HSEsol predicts that a 2D form of SnGeO2 (+2.4% uniaxial strain along a shortest lattice vector, other dimensions held) has an ionization potential of 6.12 eV.
PW91 predicts that a 2D form of WS2 has an ionization potential of 5.77 eV.